Simulation summary

bare β-phase Ga₂O₃ (010) surface, reaction SiMe3(NMe2) → SiMe3* + NMe2* (dissociative adsorption), 1.37 nm² cell by r2SCAN+rVV10 → Bader charge of the reacting Ga atom at the transition state 1.88 e, Bader charge of the reacting O atom at the transition state -1.48 e, Bader charge of the reacting Si atom at the transition state 2.95 e, Bader charge of the reacting N atom at the transition state -1.26 e
clean GaN(10-10), reaction Mg(C5H5)2(g) → MgC5H5* + C5H5* (dissociative adsorption; MgC5H5 goes to the N atom and C5H5 to the Ga atom) at two top atoms that surface each other across a trough (bare Ga and bare N), 1.32 nm² cell by r2SCAN+rVV10 (remark: crowded by its periodic images; the saddle covers only a later part of the step) → Bader charge of the reacting Ga atom at the transition state 1.60 e, Bader charge of the reacting N atom at the transition state -1.77 e, Bader charge of the reacting Mg atom at the transition state 1.71 e